First-principles data

Crystal; Case; Functional; Remark; Zn 1s XPS binding energy shift from the all-Zn average (initial-state approximation, mean of the 19 sites coordinated to 4 O) [eV]; Zn 1s XPS binding energy shift from the all-Zn average (initial-state approximation, mean of the 8 sites coordinated to 5 O) [eV]
amorphous In-Ga-Zn oxide (In:Ga:Zn = 2:1:2); 28 Zn atoms, defect-free, quenched sample 3; r2SCAN; "not checked against measurements; a learned potential made the glass"; 0.08; -0.16